triclinic Pu2Cl8F (No. 2)
functional: r2SCAN+rVV10
electron density-of-states effective mass: 9.3 m₀
Nc at room temperature: 7.1e+20 cm⁻³
energy of the next same-spin conduction band above the lowest conduction band: 0.10 eV
hole eff. mass: 9.8 m₀
hole density-of-states effective mass: 11 m₀
effective density of states at the valence band edge at room temperature: 8.8e+20 cm⁻³